Computed values

Task: estimate the DFT (r2SCAN) result for a pristine Si-O bond near the interface of non-crystalline SiO2 on β-Ga2O3(-201) (1.7 Å into the amorphous SiO2 from interface 1, total charge 0, reaction: Si-O + H2 → Si-H + H-O) (remark: one path at one site in one model; the bonds that change differ from those named; an end point may not be fully relaxed; more than one step, with one saddle converged; the reactants have a lower arrangement; not checked against measurements).
Answer: forward barrier 1.18 eV

Task: estimate the DD-PBE0 on HSE06 geometries result for Ag on a lattice site in Si (charge +1, spin 1, about Cs symmetry, nucleus: Ag with 4 Si at 2.47 to 2.54 Å, part of the defect, 2.49 Å from the atom with the most spin) (remark: transition-metal guests' couplings missed their lab check; the ground state is unsure; the orbital term is left out, and may be large).
Answer: axial ¹⁰⁷Ag hyperfine coupling b (A∥ = a + 2b) 7.97 MHz

Task: estimate the HSE06-D3(BJ)//r2SCAN+rVV10 result for the reaction Hf* + 4 F* + Zn(C2H5)2(g) → Hf vacancy + HfF3(C2H5)(g) + ZnF(C2H5)(g) at a top Hf atom (originally bonded to 6 F; already out on the surface, 6.3 Å from its lattice site) on F-terminated m-HfO2(-111) (18.3 F nm⁻²) (rebuilt surface structure, A_cell = 1.31 nm²) (remark: r2SCAN+rVV10 missed its lab check on which materials etch; the surface has many rebuilt forms, and lower ones may exist; the surface is metastable, as it has a lower form).
Answer: overall reaction energy per atom removed 3.48 eV

Task: estimate the DFT (PBEsol) result for rock salt Al0.67Sc0.33N with Ti on 8.33% of the cation sites and C on 8.33% of the anion sites (stress-free, one quasi-random Al28Sc16Ti4C4N44 cell) (remark: the same calculation in r2SCAN+rVV10 missed its lab check; sensitive to the k-mesh or electronic state).
Answer: energy relative to the wurtzite phase -10.1 meV per formula unit

Q: What does transition-state theory on RPBE with PBEsol's prefactor give for a lone In adatom at a step of Ta(110) whose edge runs along a close-packed row (remark: the same calculation in r2SCAN+rVV10 missed its lab check on barriers; only a scale, as the barrier is under 3 kT)?
A: The rate per path of hopping on the terrace (25 °C) is 1.5e+11 s⁻¹, the rate per path of hopping on the terrace (100 °C) is 2.4e+11 s⁻¹, the rate per path of hopping on the terrace (250 °C) is 3.9e+11 s⁻¹ and the rate per path of hopping on the terrace (400 °C) is 5.1e+11 s⁻¹.

Q: What does rev-vdW-DF2 give for the reaction Ru(PhEt)(chd)* → Ru(chd)* + PhEt* on Ru(10-15) precovered with 5.9 NH per nm² (1.69 nm² cell, PhEt: ethylbenzene, chd: 1,3-cyclohexadiene) (remark: this method missed its lab check on clean surfaces' barriers; the layer rearranges into a higher form than its reference, and a lower one may exist; the search may have missed a lower arrangement of the layer; the clean surface's value is doubtful)?
A: The energy of the transition state less that on the clean surface, both relative to the gas is 2.91 eV.

Task: estimate the DFT (r2SCAN) result for 4H-SiC (P63mc) doped with 3.8×10²⁰ cm⁻³ Te (0.781% of the C sublattice) (periodic array of neutral dopants, hexagonal site beside 4 Si, at the undoped r2SCAN lattice, site symmetry m, no SOC) (remark: not checked against measurements; another form is close in energy, and other methods may prefer it; other states lie between the host-like edges).
Answer: calculated change in the band gap on doping (between the host-like band edges) -0.048 eV

Q: What does r2SCAN on r2SCAN+rVV10 geometries give for a C atom (in C13H17O4Zr; bonded to 3 C and Zr) of the adsorbed product of the step O-Zr(MeCp)2(OMe)* + O3 → O-Zr(MeCp)(OMe)(MeCpO3)* (earlier: Zr(MeCp)2Me(OMe) binds at O-H and loses Me as CH4) on α-cristobalite SiO2(101) with 4.9 single silanols per nm² (coverage 0.61 per nm²) (remark: the product may have lower forms)?
A: The Bader charge of C (ground state) is -0.12 e, the Bader charge of C (with the core hole, counting its charge) is -1.25 e and the adsorbate's gain of Bader electrons with the core hole (which overstates the charge transfer) is 0.10.

Task: estimate the PBEsol ΔSCF on r2SCAN+rVV10 geometries result for a surface O atom (bonded to Ga, and to Zr of the adsorbate; 0.5 Å below the adsorbate-free surface's top heavy atom) beside the adsorbed product of the step O-Zr(NMe2)3* + H2O → O-Zr(NMe2)2(OH)* + HNMe2 (earlier: Zr(NMe2)4 binds at O-H and loses NMe2 as HNMe2) on OH-terminated amorphous InGaZnO4 (6.9 OH nm⁻²) (at a coverage of 0.86/nm²) (remark: its lab check passed, but had no case like this; one small patch, and a learned potential made the glass; the surface is metastable, as it has a lower form; the product may have lower forms).
Answer: core-level O 1s binding energy (from the vacuum level of the adsorbate-free surface, calibrated to one measured line) 535.11 eV and core-level O 1s binding-energy shift (relative to the substrate's own line) 0.46 eV

Q: What does ωB97M-V/C-PCM//B3LYP-D4 give for the aqueous oxidation of the Si-H bond of Si-H on the dimer of a nine-atom cage cut from Si(100) and capped with H (a cluster model of silicon) by H2O2 with HF (3 more explicit waters, c(etchant) = 1 mol/L, etchant preassembled, oxidation in one step) (remark: this method missed its lab check)?
A: The Gibbs energy of the reactant complex relative to the separated reactants (25 °C) is 24.2 kJ/mol, the Gibbs energy of the transition state relative to the separated reactants (Si-O forms, H-O forms, Si-H breaks, O-O breaks and 4 H transfers, 25 °C) is 145.4 kJ/mol and the Gibbs energy of the product complex relative to the separated reactants (25 °C) is -381.6 kJ/mol.

Q: What does HSE06 on r2SCAN geometries give for an In atom (bonded to 5 O at 2.09 to 2.21 Å) in non-crystalline In–Ga–Zn oxide with [In]:[Ga]:[Zn] = 1:3:6 (sample 8, generated by quenching, no defect introduced) (remark: such values missed their lab check, which had only other elements; a learned potential made the glass; the sign means little, as η is near 1)?
A: The quadrupole coupling C_Q of ¹¹⁵In is -206 MHz.

Q: What does HISS give for substitutional hydrogen on an oxygen site (H_O) in amorphous SnO2 (mean of the values at the individual sites) (remark: a learned potential made the glass; not checked against measurements)?
A: The reaction energy per H of filling the vacancy from H2 gas (negative if favourable) (charge 0 when empty and +1 when filled, Fermi level at the conduction band minimum) is -0.46 eV and the reaction energy per H of filling the vacancy from H2 gas (negative if favourable) (charge +2 when empty and +1 when filled, Fermi level at the conduction band minimum) is -0.30 eV.

Q: What does HSE06-D3(BJ)//r2SCAN+rVV10 give for the reaction Mn* + Cl* + H2(g) → MnH* + HCl(g) at a top Mn atom (originally bonded to 5 Cl) on MnCl2(10-14) surface (1.58 nm² slab cell) (remark: not checked against measurements)?
A: The reaction energy of the ligand's uptake is 1.96 eV.

Task: estimate the DFT (r2SCAN) result for Os migration by the interstitial mechanism in Mo2N [I41/amd].
Answer: Bader charge of Os (in the lowest state) -0.79 e, magnetic moment of Os (in the lowest state) 0 μB, relaxation volume (in the lowest state) 22.7 Å³, shortest Os-Mo distance (in the lowest state) 2.32 Å and shortest Os-N distance (in the lowest state) 2.76 Å

Task: estimate the LAK ΔSCF on r2SCAN geometries result for an In atom (with a share of the trapped electrons; neighbours O at 2.12, 2.15 and 2.26 Å; nearest metal Zn at 2.80 Å; 1.91 Å from the defect) at an O vacancy (charge 0; the missing O was bonded to 2 In and 2 Zn; nearest metals Zn at 1.8 Å, In at 1.9 Å, Zn at 2.1 Å, In at 2.4 Å and Ga at 3.4 Å) in non-crystalline In–Ga–Zn oxide with [In]:[Ga]:[Zn] = 4:2:3 (remark: not checked against measurements; a learned potential made the glass).
Answer: core-level In 3d binding-energy shift (relative to its element's mean in the defect-free film) -0.32 eV

Q: What does LDA on r2SCAN+rVV10 geometries give for the W/o-ZrO2/W stack in short circuit ((001)-oriented Pca2_1 film, (110)-oriented metal) (10-cation-plane slab, tungsten in the bcc structure strained in plane to fit the ferroelectric, abrupt interfaces, no domain walls, polarization taken relative to the cubic CaF2-type phase) (remark: the same calculation in HSE06 missed its lab check)?
A: The electron barrier (interface that the polarization points away from) is 1.31 eV, the electron barrier (interface that the polarization points toward) is 1.57 eV, the hole barrier (interface that the polarization points away from) is 2.49 eV and the hole barrier (interface that the polarization points toward) is 2.23 eV.

Task: estimate the r2SCAN molecular dynamics result for the recoil ejection of Zr from the surface of originally bare monoclinic ZrO2(-111) on which O has been replaced by 2 F at 3.0 per nm² (kick along the outward normal to the Zr atom, which has 4 Zr-O and 3 Zr-F bonds to the surface and lies 1.76 Å below the highest atom, 1.33 nm² cell at 0 K, one trajectory after a recoil of 20.15 eV, the departing fragment being the kicked atoms with any ligands that hung on them, less any that have broken away).
Answer: magnetic moment within the departing fragment's atomic spheres (at 8.31 fs) 0.00 μB, magnetic moment within the departing fragment's atomic spheres (at 17.41 fs) 0.00 μB, magnetic moment within the departing fragment's atomic spheres (at 25.9 fs) 0.00 μB, magnetic moment within the departing fragment's atomic spheres (at 37.77 fs) 0.00 μB, magnetic moment within the departing fragment's atomic spheres (at 54.16 fs) 0.00 μB and magnetic moment within the departing fragment's atomic spheres (at 77.91 fs) 0.00 μB

Task: estimate the PBEsol ΔSCF on r2SCAN geometries result for the Ba-N pair (Ba_Hf–N_O) in m-HfO2 (charge -1, on the O site with 3 Hf at 2.04 to 2.14 Å, atom: Ba with 8 O at 2.38 to 3.33 Å and 1 N at 2.66 Å, part of the defect) (remark: such values missed their lab check, which had only other elements).
Answer: core-level Ba 3d binding-energy shift (relative to Ba on Hf's site at charge -2) 1.20 eV

Task: estimate the DFT (r2SCAN) result for an O atom (bonded to 3 In and 1 Ga; 3.99 Å from the defect) (the lower in shift of 2 such) at interstitial H (charge -1; as H on metal; nearest metals Ga at 1.6 Å, In at 2.5 Å, In at 2.8 Å, In at 3.0 Å and Ga at 3.2 Å) in amorphous ternary oxide containing indium and gallium in a mole ratio of 2 to 1 (remark: not checked against measurements; a learned potential made the glass; usually not the lowest form at this charge; without the cell's charged background, about 0.2 eV higher per unit of positive charge; with the core hole its sign may differ).
Answer: initial-state O 1s binding-energy shift (relative to its element's mean in the defect-free film) -0.58 eV and initial-state O 1s binding-energy shift (relative to the same atom without the defect) -0.19 eV

Q: What does PBEsol on HSE06 geometries give for the N-vacancy pair (N_P–V_In) in InP (charge -2, spin 1/2, about Cs symmetry, nucleus: P with 4 In at 2.56 to 2.58 Å, 4.04 Å from the atom with the most spin)?
A: The net spin on the atom (in its Voronoi cell) is 0.046 electrons.

Task: estimate the hybrid DFT (HSE06) result for a Ni atom occupying a Ti lattice site in rutile TiO2 (spin magnetic moments of 1 and 2 μB in charge states -1 and -2, respectively) (remark: depends on the cell's size; such values missed their lab check).
Answer: relaxation energy (charge -1, from the geometry of charge -2) 1.07 eV, Huang Rhys factor (charge -1, from the geometry of charge -2) 27, effective phonon energy (charge -1, along the -1/-2 configuration coordinate) 34 meV, relaxation energy (charge -2, from the geometry of charge -1) 1.22 eV, Huang Rhys factor (charge -2, from the geometry of charge -1) 31 and effective phonon energy (charge -2, along the -1/-2 configuration coordinate) 34 meV

Task: estimate the TASK on r2SCAN+rVV10 geometries result for a wurtzite Al0.67Sc0.33N(0001) film sandwiched between two Pd(110) electrodes under short-circuit boundary conditions (sharp-interface monodomain model, 8 cation planes, ordered supercell with zigzag minority-cation chains, Pd (fcc, Fm-3m) strained to the film's in-plane cell) (remark: the same calculation in r2SCAN+rVV10 missed its lab check; the electrode is strained by up to 5.6%; an electrode reconstructed; includes any change in the interface's bonding).
Answer: change in the electron barrier on polarization switching (pointing away from the electrode minus toward it) 0.88 eV

Q: What does r2SCAN+rVV10 give for Ca/Si co-substituted wurtzite GaN with cation-site fractions of 16.7% Ca and 16.7% Si ((0001) layer biaxially strained by 0%, one Ga32Ca8Si8N48 quasirandom cell, no configurational averaging)?
A: The density is 5.064 g/cm³, the effective polar phonon frequency (perpendicular to c) is 512 cm-1 and the effective polar phonon frequency (along c) is 479 cm-1.

Task: estimate the transition-state theory on r2SCAN+rVV10 result for the reaction Si-N + HBr → Si-Br + H-N of one molecule with one Si-N bond in Hf2Si2O5N2 (amorphous) (for a single 1.78 Å bond selected for its low transition-state energy, attacked Si coordinated by 2 O and 2 N, leaving N by 1 Si and 3 Hf at 98°, 112° and 136° to that bond) (remark: not checked against measurements; a learned potential made the glass; other bonds change too; the search is unsure in glasses with a metal; the highest of 2 saddles; includes the molecule's move from another atom, where it may react more easily; rough, as the saddle's unstable mode wasn't resolved; a higher saddle may lie on the way; no tunnelling or back reaction).
Answer: log10 of the rate constant in s⁻¹ (once the molecule is beside the bond, 400 °C) 0.1 and log10 of the rate constant in s⁻¹ (once the molecule is beside the bond, 900 °C) 5.2